Relaxed structures from a DFT study of S on Si's site at the 90° Shockley partial in Si (Fd-3m)

They can include metastable forms and reference structures, such as a clean host or a free molecule. Learned potentials proposed many of the starting structures, and made any amorphous part.

The defect in the dipole's cell (SSi575), relaxed in r2SCAN:
576
Lattice="18.8433 -18.9121 -0.0004 21.0148 18.9121 -0.0003 0 0 15.3992" pbc="T T T"
Si 16.457 -12.99 0.048
Si 23.083 -12.99 0.046
Si 18.672 -12.201 0.04
Si 25.256 -12.155 0.039
Si 11.931 -9.848 0.032
Si 14.17 -9.047 0
Si 9.706 -5.787 0.048
Si 30.722 5.798 0.043
Si 32.951 6.666 0.048
Si 26.255 9.058 0
Si 21.786 9.852 -0.002
Si 28.495 9.858 0.032
Si 15.172 12.163 0.033
Si 21.753 12.212 0.042
Si 17.341 13.004 0.049
Si 23.968 13 0.05
Si 21.007 -16.15 0.102
Si 16.555 -15.349 0.09
Si 7.475 -6.655 0.052
Si 9.695 -3.371 0.069
Si 31.771 -2.881 0.112
Si 5.065 -2.747 0.111
Si 35.358 2.757 0.102
Si 8.646 2.9 0.13
Si 30.731 3.385 0.058
Si 4.34 3.57 0.103
Si 17.215 15.355 0.112
Si 23.868 15.359 0.095
Si 19.399 16.162 0.111
Si 37.948 -0.39 0.186
Si 2.483 0.405 0.191
Si 35.694 0.402 0.244
Si 4.739 -0.391 0.261
Si 31.337 -0.601 0.472
Si 9.089 0.621 0.533
Si 29.075 -0.536 1.431
Si 11.359 0.63 1.423
Si 28.547 -2.756 1.548
Si 15.743 -0.395 1.689
Si 24.672 0.409 1.694
Si 26.425 -3.581 1.826
Si 13.15 -3.473 1.823
Si 19.908 -3.54 1.825
Si 15.451 -2.741 1.817
Si 22.145 -2.732 1.811
Si 22.413 -0.381 1.752
Si 18.005 0.394 1.751
Si 18.286 2.743 1.812
Si 24.971 2.753 1.818
Si 11.775 2.912 1.784
Si 27.272 3.487 1.82
Si 13.989 3.598 1.801
Si 20.522 3.55 1.823
Si 14.053 5.937 1.844
Si 15.294 -9.841 1.929
Si 21.95 -9.841 1.92
Si 28.519 -9.79 1.867
Si 17.526 -9.055 1.917
Si 24.147 -9.031 1.909
Si 17.561 -6.692 1.875
Si 24.169 -6.687 1.87
Si 30.734 -6.742 1.875
Si 13.085 -5.854 1.879
Si 19.794 -5.899 1.866
Si 26.377 -5.915 1.85
Si 20.631 5.909 1.866
Si 27.338 5.865 1.879
Si 16.26 6.702 1.866
Si 22.864 6.702 1.875
Si 9.686 6.804 1.865
Si 16.283 9.045 1.909
Si 22.898 9.065 1.918
Si 11.891 9.839 1.889
Si 25.13 9.849 1.93
Si 18.479 9.853 1.918
Si 17.696 -16.141 2.023
Si 19.893 -15.347 2.019
Si 13.089 -13.022 1.979
Si 19.788 -12.992 1.971
Si 15.317 -12.213 1.966
Si 21.986 -12.195 1.964
Si 10.814 -9.026 1.958
Si 10.828 -6.621 1.96
Si 32.926 -5.995 1.968
Si 6.318 -5.886 1.983
Si 32.807 -3.679 2.026
Si 6.244 -3.513 2.022
Si 8.466 -2.648 2.03
Si 31.952 2.649 2.021
Si 5.439 2.771 2.039
Si 34.175 3.516 2.013
Si 7.567 3.664 2.043
Si 7.508 5.997 1.97
Si 29.596 6.628 1.956
Si 29.61 9.033 1.958
Si 18.441 12.207 1.964
Si 25.106 12.22 1.969
Si 20.638 13.004 1.973
Si 20.529 15.36 2.019
Si 22.727 16.154 2.026
Si 34.942 -2.758 2.053
Si 1.413 -0.397 2.11
Si 39.021 0.412 2.103
Si 34.616 -0.407 2.189
Si 5.806 0.423 2.21
Si 32.337 0.304 2.347
Si 8.086 -0.31 2.392
Si 12.374 -0.303 3.418
Si 28.004 0.32 3.435
Si 25.731 -0.379 3.61
Si 14.667 0.406 3.589
Si 16.554 -3.539 3.748
Si 23.206 -3.527 3.744
Si 18.817 -2.751 3.745
Si 25.426 -2.724 3.733
Si 12.025 -2.646 3.74
Si 19.081 -0.4 3.683
Si 21.334 0.41 3.683
Si 28.384 2.657 3.745
Si 14.997 2.75 3.717
Si 21.608 2.761 3.745
Si 17.22 3.538 3.741
Si 23.868 3.55 3.748
Si 10.773 3.759 3.735
Si 18.639 -9.842 3.847
Si 25.238 -9.804 3.84
Si 14.168 -9.05 3.849
Si 20.854 -9.047 3.838
Si 27.446 -9.028 3.799
Si 14.198 -6.668 3.808
Si 20.885 -6.689 3.796
Si 27.429 -6.695 3.788
Si 29.676 -6.093 3.849
Si 16.453 -5.902 3.794
Si 23.1 -5.882 3.787
S 29.69 -3.802 3.845
Si 17.325 5.894 3.785
Si 23.97 5.913 3.795
Si 10.78 6.065 3.776
Si 12.998 6.742 3.774
Si 19.539 6.699 3.795
Si 26.225 6.679 3.808
Si 13.003 9.064 3.797
Si 19.572 9.057 3.838
Si 15.203 9.829 3.841
Si 21.786 9.852 3.848
Si 16.554 -15.35 3.939
Si 16.456 -12.99 3.897
Si 23.089 -12.982 3.896
Si 18.671 -12.202 3.89
Si 25.264 -12.144 3.889
Si 11.929 -9.852 3.882
Si 7.475 -6.655 3.902
Si 9.706 -5.787 3.897
Si 9.696 -3.371 3.918
Si 30.719 3.373 3.908
Si 30.715 5.792 3.892
Si 32.947 6.659 3.899
Si 26.254 9.059 3.85
Si 28.494 9.858 3.882
Si 15.174 12.161 3.892
Si 21.753 12.212 3.891
Si 17.344 13 3.896
Si 23.969 13 3.899
Si 17.232 15.351 3.946
Si 23.867 15.36 3.943
Si 19.41 16.163 3.949
Si 21.01 -16.147 3.952
Si 31.793 -2.902 4
Si 5.065 -2.747 3.96
Si 37.947 -0.39 4.031
Si 2.482 0.406 4.042
Si 35.356 2.758 3.95
Si 8.647 2.899 3.98
Si 4.343 3.575 3.953
Si 4.739 -0.391 4.111
Si 35.691 0.402 4.088
Si 31.3 -0.627 4.325
Si 9.091 0.62 4.383
Si 29.052 -0.616 5.263
Si 11.36 0.629 5.273
Si 15.743 -0.395 5.539
Si 26.458 -3.6 5.637
Si 22.4 -0.383 5.608
Si 18.005 0.395 5.601
Si 24.655 0.411 5.553
Si 11.776 2.911 5.634
Si 28.522 -9.798 5.724
Si 17.559 -6.693 5.724
Si 24.158 -6.693 5.718
Si 13.085 -5.854 5.728
Si 19.792 -5.901 5.717
Si 26.366 -5.931 5.713
Si 13.15 -3.473 5.673
Si 19.902 -3.542 5.675
Si 28.682 -2.904 5.677
Si 15.451 -2.741 5.666
Si 22.137 -2.733 5.664
Si 18.285 2.744 5.662
Si 24.968 2.755 5.669
Si 27.267 3.489 5.671
Si 13.99 3.597 5.651
Si 20.521 3.55 5.674
Si 14.053 5.936 5.694
Si 20.63 5.909 5.716
Si 27.336 5.867 5.73
Si 16.26 6.7 5.716
Si 22.863 6.702 5.725
Si 9.687 6.798 5.713
Si 11.908 9.792 5.726
Si 13.088 -13.024 5.829
Si 19.787 -12.993 5.821
Si 15.315 -12.214 5.816
Si 21.985 -12.197 5.814
Si 15.292 -9.842 5.779
Si 21.948 -9.843 5.768
Si 17.525 -9.056 5.767
Si 10.814 -9.026 5.808
Si 24.144 -9.036 5.76
Si 30.768 -6.805 5.769
Si 10.827 -6.621 5.81
Si 32.94 -5.998 5.835
Si 6.318 -5.886 5.832
Si 7.508 5.994 5.82
Si 29.596 6.627 5.807
Si 16.285 9.042 5.76
Si 29.61 9.032 5.808
Si 22.898 9.065 5.768
Si 25.129 9.849 5.78
Si 18.479 9.853 5.769
Si 18.443 12.206 5.815
Si 25.106 12.22 5.818
Si 20.639 13.004 5.821
Si 17.694 -16.142 5.872
Si 19.892 -15.349 5.869
Si 32.852 -3.674 5.917
Si 6.244 -3.513 5.871
Si 34.977 -2.758 5.873
Si 8.465 -2.648 5.88
Si 31.951 2.641 5.859
Si 5.439 2.77 5.888
Si 34.173 3.513 5.862
Si 7.567 3.662 5.892
Si 20.528 15.36 5.866
Si 22.726 16.154 5.874
Si 1.409 -0.397 5.959
Si 34.615 -0.411 6.029
Si 39.014 0.41 5.954
Si 5.807 0.423 6.059
Si 8.087 -0.31 6.242
Si 32.326 0.29 6.191
Si 12.373 -0.304 7.269
Si 28.019 0.301 7.264
Si 14.667 0.406 7.439
Si 19.077 -0.398 7.535
Si 25.733 -0.392 7.451
Si 21.328 0.411 7.538
Si 20.884 -6.69 7.646
Si 27.424 -6.736 7.639
Si 16.453 -5.901 7.644
Si 23.098 -5.886 7.639
Si 29.684 -3.769 7.598
Si 16.553 -3.538 7.598
Si 23.221 -3.532 7.58
Si 18.815 -2.75 7.596
Si 25.452 -2.736 7.564
Si 12.025 -2.646 7.59
Si 28.396 2.65 7.576
Si 14.997 2.75 7.568
Si 21.606 2.761 7.596
Si 17.22 3.537 7.591
Si 23.867 3.551 7.599
Si 10.773 3.758 7.586
Si 17.325 5.893 7.636
Si 23.969 5.914 7.645
Si 10.78 6.063 7.627
Si 13 6.735 7.628
Si 19.538 6.699 7.646
Si 16.455 -12.991 7.746
Si 23.083 -12.991 7.745
Si 18.671 -12.203 7.739
Si 25.255 -12.159 7.739
Si 11.929 -9.851 7.731
Si 18.638 -9.843 7.697
Si 25.224 -9.825 7.691
Si 27.422 -9.054 7.651
Si 14.168 -9.05 7.699
Si 20.854 -9.048 7.688
Si 14.198 -6.668 7.658
Si 29.644 -6.07 7.658
Si 9.706 -5.788 7.747
Si 30.718 5.788 7.741
Si 26.223 6.68 7.658
Si 32.948 6.66 7.748
Si 13.008 9.053 7.656
Si 19.572 9.057 7.689
Si 26.254 9.06 7.701
Si 15.205 9.824 7.693
Si 21.786 9.852 7.698
Si 28.494 9.857 7.732
Si 21.754 12.212 7.741
Si 17.35 13.001 7.749
Si 23.968 13.001 7.748
Si 21.007 -16.151 7.802
Si 16.553 -15.351 7.789
Si 7.475 -6.655 7.752
Si 9.694 -3.371 7.769
Si 31.792 -2.881 7.845
Si 5.065 -2.748 7.809
Si 35.355 2.755 7.8
Si 8.646 2.898 7.83
Si 30.727 3.368 7.754
Si 4.34 3.568 7.802
Si 15.184 12.156 7.754
Si 17.234 15.352 7.796
Si 23.867 15.36 7.792
Si 19.412 16.163 7.797
Si 37.94 -0.392 7.883
Si 2.484 0.404 7.89
Si 35.678 0.398 7.941
Si 4.74 -0.391 7.959
Si 31.321 -0.602 8.196
Si 9.09 0.62 8.233
Si 29.056 -0.606 9.119
Si 11.359 0.629 9.124
Si 15.741 -0.394 9.391
Si 24.666 0.406 9.402
Si 26.438 -3.586 9.505
Si 13.149 -3.473 9.523
Si 19.911 -3.54 9.52
Si 28.645 -2.886 9.463
Si 15.45 -2.74 9.517
Si 22.151 -2.734 9.505
Si 22.408 -0.382 9.455
Si 18.003 0.395 9.454
Si 18.284 2.743 9.514
Si 24.971 2.751 9.516
Si 11.775 2.911 9.485
Si 27.274 3.476 9.514
Si 13.99 3.595 9.503
Si 20.52 3.551 9.525
Si 14.054 5.932 9.548
Si 15.295 -9.839 9.628
Si 21.946 -9.844 9.619
Si 28.521 -9.8 9.573
Si 17.527 -9.054 9.617
Si 24.141 -9.037 9.61
Si 30.745 -6.796 9.588
Si 17.561 -6.691 9.574
Si 24.163 -6.694 9.569
Si 13.085 -5.854 9.578
Si 19.794 -5.899 9.566
Si 26.368 -5.923 9.554
Si 20.629 5.91 9.567
Si 27.338 5.859 9.573
Si 16.261 6.698 9.568
Si 22.862 6.703 9.575
Si 9.686 6.797 9.564
Si 16.285 9.041 9.613
Si 22.897 9.066 9.618
Si 11.906 9.802 9.577
Si 18.479 9.853 9.619
Si 25.128 9.853 9.628
Si 17.694 -16.142 9.721
Si 19.891 -15.349 9.718
Si 13.091 -13.018 9.679
Si 19.786 -12.994 9.67
Si 15.319 -12.21 9.666
Si 21.983 -12.198 9.664
Si 10.814 -9.027 9.658
Si 10.827 -6.621 9.66
Si 32.922 -5.984 9.673
Si 6.318 -5.885 9.682
Si 32.869 -3.654 9.749
Si 6.242 -3.513 9.722
Si 34.993 -2.756 9.736
Si 8.464 -2.648 9.73
Si 31.957 2.657 9.718
Si 5.437 2.769 9.738
Si 34.179 3.522 9.713
Si 7.566 3.661 9.742
Si 7.507 5.992 9.67
Si 29.597 6.624 9.654
Si 29.61 9.031 9.656
Si 18.445 12.207 9.668
Si 25.104 12.223 9.668
Si 20.641 13.004 9.672
Si 20.529 15.36 9.717
Si 22.727 16.153 9.724
Si 1.413 -0.399 9.806
Si 39.021 0.41 9.799
Si 34.618 -0.41 9.895
Si 5.805 0.422 9.909
Si 8.085 -0.31 10.092
Si 32.334 0.318 10.063
Si 12.373 -0.303 11.119
Si 28.044 0.315 11.126
Si 25.752 -0.389 11.3
Si 14.666 0.407 11.291
Si 29.657 -3.74 11.404
Si 16.556 -3.539 11.446
Si 23.207 -3.527 11.44
Si 18.821 -2.751 11.443
Si 25.428 -2.733 11.421
Si 12.025 -2.646 11.44
Si 19.082 -0.4 11.385
Si 21.336 0.409 11.386
Si 28.397 2.658 11.434
Si 14.996 2.751 11.422
Si 21.609 2.76 11.444
Si 17.219 3.537 11.443
Si 23.87 3.549 11.447
Si 10.772 3.759 11.436
Si 18.639 -9.841 11.547
Si 25.226 -9.823 11.539
Si 14.17 -9.048 11.549
Si 20.853 -9.047 11.538
Si 27.422 -9.047 11.497
Si 14.2 -6.667 11.508
Si 20.886 -6.688 11.496
Si 27.427 -6.727 11.481
Si 29.643 -6.044 11.487
Si 16.455 -5.901 11.494
Si 23.1 -5.883 11.488
Si 17.324 5.893 11.488
Si 23.971 5.912 11.493
Si 10.78 6.064 11.477
Si 12.999 6.739 11.478
Si 19.538 6.699 11.497
Si 26.224 6.682 11.5
Si 13.004 9.059 11.504
Si 19.571 9.058 11.54
Si 26.254 9.062 11.546
Si 15.201 9.832 11.54
Si 21.785 9.853 11.549
Si 16.556 -15.348 11.639
Si 16.458 -12.989 11.596
Si 23.082 -12.991 11.595
Si 18.672 -12.201 11.589
Si 25.255 -12.157 11.588
Si 11.93 -9.85 11.582
Si 7.475 -6.655 11.601
Si 9.706 -5.787 11.597
Si 9.695 -3.371 11.618
Si 30.729 3.379 11.61
Si 30.719 5.796 11.592
Si 32.95 6.663 11.599
Si 28.495 9.858 11.581
Si 15.173 12.164 11.592
Si 21.753 12.213 11.592
Si 17.344 13.002 11.597
Si 23.968 13 11.6
Si 23.863 15.36 11.646
Si 21.006 -16.152 11.652
Si 31.78 -2.881 11.675
Si 5.062 -2.748 11.661
Si 37.955 -0.391 11.729
Si 2.481 0.403 11.74
Si 35.36 2.76 11.65
Si 8.646 2.898 11.68
Si 4.339 3.568 11.652
Si 17.245 15.354 11.652
Si 19.42 16.163 11.652
Si 4.737 -0.392 11.81
Si 35.703 0.407 11.786
Si 31.339 -0.6 12.062
Si 9.09 0.62 12.083
Si 29.078 -0.593 12.988
Si 11.359 0.63 12.974
Si 15.743 -0.395 13.239
Si 28.649 -2.88 13.29
Si 22.417 -0.382 13.304
Si 18.004 0.394 13.302
Si 24.681 0.407 13.252
Si 11.775 2.912 13.335
Si 28.52 -9.794 13.419
Si 30.739 -6.78 13.423
Si 17.563 -6.69 13.425
Si 24.167 -6.689 13.417
Si 13.086 -5.854 13.428
Si 19.796 -5.898 13.418
Si 26.37 -5.914 13.396
Si 26.441 -3.576 13.354
Si 13.151 -3.473 13.372
Si 19.906 -3.539 13.374
Si 15.453 -2.741 13.366
Si 22.141 -2.73 13.361
Si 18.286 2.743 13.363
Si 24.975 2.755 13.365
Si 20.522 3.55 13.373
Si 27.27 3.501 13.359
Si 13.988 3.602 13.356
Si 14.05 5.942 13.402
Si 20.631 5.909 13.415
Si 27.335 5.875 13.42
Si 16.258 6.702 13.417
Si 22.864 6.702 13.424
Si 9.685 6.801 13.413
Si 11.902 9.816 13.422
Si 13.094 -13.017 13.529
Si 19.787 -12.993 13.521
Si 15.32 -12.209 13.516
Si 21.984 -12.197 13.514
Si 15.296 -9.838 13.479
Si 21.947 -9.842 13.468
Si 17.528 -9.054 13.467
Si 10.815 -9.025 13.508
Si 24.143 -9.034 13.458
Si 10.828 -6.62 13.51
Si 32.918 -5.979 13.519
Si 6.318 -5.886 13.532
Si 7.507 5.994 13.519
Si 29.597 6.63 13.506
Si 16.282 9.044 13.459
Si 29.61 9.034 13.507
Si 22.898 9.065 13.467
Si 25.13 9.848 13.478
Si 18.476 9.855 13.47
Si 18.44 12.21 13.516
Si 25.106 12.219 13.518
Si 20.637 13.005 13.523
Si 17.694 -16.142 13.573
Si 19.891 -15.349 13.568
Si 32.86 -3.651 13.588
Si 6.243 -3.513 13.571
Si 34.986 -2.754 13.582
Si 8.465 -2.648 13.58
Si 31.962 2.658 13.569
Si 5.437 2.77 13.588
Si 34.182 3.523 13.563
Si 7.566 3.662 13.592
Si 20.523 15.36 13.576
Si 22.723 16.153 13.58
Si 1.411 -0.398 13.659
Si 34.642 -0.404 13.73
Si 39.018 0.411 13.653
Si 5.805 0.422 13.759
Si 8.085 -0.31 13.942
Si 32.371 0.324 13.908
Si 12.373 -0.304 14.968
Si 28.057 0.363 14.97
Si 14.667 0.406 15.139
Si 29.652 -3.733 15.219
Si 19.082 -0.399 15.232
Si 25.771 -0.383 15.153
Si 21.336 0.41 15.233
Si 27.42 -9.043 15.345
Si 20.89 -6.688 15.348
Si 27.424 -6.723 15.326
Si 29.637 -6.034 15.33
Si 16.454 -5.901 15.344
Si 23.104 -5.881 15.337
Si 16.556 -3.538 15.298
Si 23.213 -3.525 15.288
Si 18.818 -2.75 15.295
Si 25.442 -2.726 15.275
Si 12.026 -2.646 15.289
Si 14.997 2.75 15.268
Si 28.398 2.698 15.276
Si 21.61 2.761 15.294
Si 17.22 3.538 15.291
Si 23.871 3.55 15.297
Si 10.772 3.761 15.286
Si 17.325 5.895 15.335
Si 23.971 5.913 15.343
Si 10.778 6.067 15.327
Si 19.539 6.699 15.345
Si 12.993 6.756 15.332
Si 18.64 -9.841 15.397
Si 25.225 -9.821 15.388
Si 20.856 -9.046 15.389
Si 14.2 -6.666 15.357
Si 26.226 6.678 15.356
Si 12.995 9.082 15.358
Si 19.572 9.057 15.387
Si 15.2 9.832 15.389
